{"formula": "Hf3Pd4As4", "sg": "Pm", "xc": "HSE06+SOC", "ratio of electrical conductivity to relaxation time at 300 K without doping [×10¹⁸ per Ω m s]": 21, "ratio of electrical conductivity to relaxation time at 600 K without doping [×10¹⁸ per Ω m s]": 23, "ratio of electrical conductivity to relaxation time at 900 K without doping [×10¹⁸ per Ω m s]": 25}
{"formula": "Rb3As", "sg": "P63/mmc", "xc": "HSE06+SOC", "undoped electrical conductivity over relaxation time along the a axis at 300 K [×10¹⁸ per Ω m s]": 0.0020, "undoped electrical conductivity over relaxation time along the a axis at 600 K [×10¹⁸ per Ω m s]": 0.24, "undoped electrical conductivity over relaxation time along the a axis at 900 K [×10¹⁸ per Ω m s]": 1.3, "undoped conductivity σ along lattice vector c divided by scattering time τ at 300 K [×10¹⁸ per Ω m s]": 0.0028, "undoped conductivity σ along lattice vector c divided by scattering time τ at 600 K [×10¹⁸ per Ω m s]": 0.33, "undoped conductivity σ along lattice vector c divided by scattering time τ at 900 K [×10¹⁸ per Ω m s]": 1.7}
{"formula": "LaInS3", "sg": "Pnma", "xc": "r2SCAN+SOC", "remark": "The undoped crystal's own electrons and holes change the coefficient by 10 μV/K or more up to 10¹⁸ per cm³ at 900 K, and the second set's often at heavier doping and lower temperature too. Those values hang on the gap, and on giving electrons and holes the same relaxation time. r2SCAN usually makes a gap too narrow. HSE06 gives these bands a gap of 1.79 eV", "ratio of electrical conductivity to relaxation time at 900 K without doping [×10¹⁸ per Ω m s]": 0.0034}
{"formula": "CdGaSbS", "sg": "R3m", "xc": "r2SCAN+SOC", "remark": "The undoped crystal's own electrons and holes change the coefficient by 10 μV/K or more up to 10¹⁸ per cm³ at 600 K and up to 10¹⁹ at 900 K, and the second set's often at heavier doping and lower temperature too. Those values hang on the gap, and on giving electrons and holes the same relaxation time. r2SCAN usually makes a gap too narrow. HSE06 gives these bands a gap of 0.68 eV", "ratio of electrical conductivity to relaxation time at 300 K without doping [×10¹⁸ per Ω m s]": 0.00066, "ratio of electrical conductivity to relaxation time at 600 K without doping [×10¹⁸ per Ω m s]": 0.060, "ratio of electrical conductivity to relaxation time at 900 K without doping [×10¹⁸ per Ω m s]": 0.35}
{"formula": "Bi3ScS6", "sg": "R-3", "xc": "HSE06+SOC", "ratio of electrical conductivity to relaxation time at 900 K without doping [×10¹⁸ per Ω m s]": 0.00018}
{"formula": "Heusler Fe2TiSi", "xc": "r2SCAN+SOC", "remark": "The undoped crystal's own electrons and holes change the coefficient by 10 μV/K or more up to 10¹⁸ per cm³ at 600 K and up to 10¹⁹ at 900 K, and the second set's often at heavier doping and lower temperature too. Those values hang on the gap, and on giving electrons and holes the same relaxation time", "ratio of electrical conductivity to relaxation time at 600 K without doping [×10¹⁸ per Ω m s]": 0.012, "ratio of electrical conductivity to relaxation time at 900 K without doping [×10¹⁸ per Ω m s]": 0.24}
{"formula": "NiN2Se2", "sg": "C2/m", "xc": "r2SCAN+SOC", "remark": "The undoped crystal's own electrons and holes change the coefficient by 10 μV/K or more up to 10²⁰ per cm³ at 300 K, up to 10²⁰ at 600 K and up to 10²⁰ at 900 K, and the second set's often at heavier doping and lower temperature too. Those values, of which some even have their sign reversed, hang on the gap, and on giving electrons and holes the same relaxation time. r2SCAN usually makes a gap too narrow. HSE06 gives these bands a gap of 0.30 eV", "relaxation-time-normalized electrical conductivity of the undoped crystal along its most conductive axis at 300 K [×10¹⁸ per Ω m s]": 4.5, "relaxation-time-normalized electrical conductivity of the undoped crystal along its most conductive axis at 600 K [×10¹⁸ per Ω m s]": 13, "relaxation-time-normalized electrical conductivity of the undoped crystal along its most conductive axis at 900 K [×10¹⁸ per Ω m s]": 22, "second-largest principal value of intrinsic σ/τ at 300 K [×10¹⁸ per Ω m s]": 4.4, "second-largest principal value of intrinsic σ/τ at 600 K [×10¹⁸ per Ω m s]": 13, "second-largest principal value of intrinsic σ/τ at 900 K [×10¹⁸ per Ω m s]": 21}
{"formula": "Ag2CdSnS4", "sg": "I-42m", "xc": "HSE06+SOC", "ratio of electrical conductivity to relaxation time at 900 K without doping [×10¹⁸ per Ω m s]": 0.0019}
{"formula": "ZnIn2TeSe3", "sg": "P1", "xc": "r2SCAN+SOC", "ratio of electrical conductivity to relaxation time at 600 K without doping [×10¹⁸ per Ω m s]": 3.1e-05, "ratio of electrical conductivity to relaxation time at 900 K without doping [×10¹⁸ per Ω m s]": 0.0028}
{"formula": "CuHg2GaTe4", "sg": "I-42m", "xc": "r2SCAN+SOC", "remark": "The undoped crystal's own electrons and holes change the coefficient by 10 μV/K or more up to 10¹⁹ per cm³ at 300 K, up to 10¹⁹ at 600 K and up to 10²⁰ at 900 K, and the second set's often at heavier doping and lower temperature too. Those values, of which some even have their sign reversed, hang on the gap, and on giving electrons and holes the same relaxation time. r2SCAN usually makes a gap too narrow", "ratio of electrical conductivity to relaxation time at 300 K without doping [×10¹⁸ per Ω m s]": 0.33, "ratio of electrical conductivity to relaxation time at 600 K without doping [×10¹⁸ per Ω m s]": 1.1, "ratio of electrical conductivity to relaxation time at 900 K without doping [×10¹⁸ per Ω m s]": 2.0}
{"formula": "PtSe4", "sg": "P21/c", "xc": "HSE06+SOC", "relaxation-time-normalized electrical conductivity of the undoped crystal along its most conductive axis at 300 K [×10¹⁸ per Ω m s]": 12, "relaxation-time-normalized electrical conductivity of the undoped crystal along its most conductive axis at 600 K [×10¹⁸ per Ω m s]": 17, "relaxation-time-normalized electrical conductivity of the undoped crystal along its most conductive axis at 900 K [×10¹⁸ per Ω m s]": 23, "second-largest principal value of intrinsic σ/τ at 300 K [×10¹⁸ per Ω m s]": 10, "second-largest principal value of intrinsic σ/τ at 600 K [×10¹⁸ per Ω m s]": 14, "second-largest principal value of intrinsic σ/τ at 900 K [×10¹⁸ per Ω m s]": 20}
{"formula": "HgTiO3", "sg": "R-3c", "xc": "r2SCAN+SOC", "ratio of electrical conductivity to relaxation time at 900 K without doping [×10¹⁸ per Ω m s]": 0.00014}
{"formula": "Ba3Bi2O6", "sg": "I4/mmm", "xc": "HSE06+SOC", "ratio of electrical conductivity to relaxation time at 600 K without doping [×10¹⁸ per Ω m s]": 0.00084, "ratio of electrical conductivity to relaxation time at 900 K without doping [×10¹⁸ per Ω m s]": 0.032}
{"formula": "AuO", "sg": "C2/c", "xc": "r2SCAN+SOC", "remark": "The undoped crystal's own electrons and holes change the coefficient by 10 μV/K or more up to 10²⁰ per cm³ at 300 K, up to 10²¹ at 600 K and up to 10²¹ at 900 K, and the second set's often at heavier doping and lower temperature too. Those values, of which some even have their sign reversed, hang on the overlap, and on giving electrons and holes the same relaxation time. r2SCAN can close a real gap. HSE06 gives these bands a gap of 0.08 eV", "intrinsic conductivity per relaxation time σ/τ at 300 K along the least conductive axis [×10¹⁸ per Ω m s]": 8.1, "intrinsic conductivity per relaxation time σ/τ at 600 K along the least conductive axis [×10¹⁸ per Ω m s]": 9.7, "intrinsic conductivity per relaxation time σ/τ at 900 K along the least conductive axis [×10¹⁸ per Ω m s]": 11}
{"formula": "C8H5N4NaO4", "sg": "P-1", "xc": "r2SCAN+SOC", "remark": "The holes are so heavy that they may hop rather than move in bands, which the calculation assumes", "ratio of electrical conductivity to relaxation time at 900 K without doping [×10¹⁸ per Ω m s]": 6.8e-05}
{"formula": "Cu3PSe2S2", "sg": "Pmn21", "xc": "r2SCAN+SOC", "remark": "The undoped crystal's own electrons and holes change the coefficient by 10 μV/K or more up to 10¹⁹ per cm³ at 900 K, and the second set's often at heavier doping and lower temperature too. Those values hang on the gap, and on giving electrons and holes the same relaxation time. r2SCAN usually makes a gap too narrow. HSE06 gives these bands a gap of 1.56 eV", "ratio of electrical conductivity to relaxation time at 600 K without doping [×10¹⁸ per Ω m s]": 0.0024, "ratio of electrical conductivity to relaxation time at 900 K without doping [×10¹⁸ per Ω m s]": 0.069}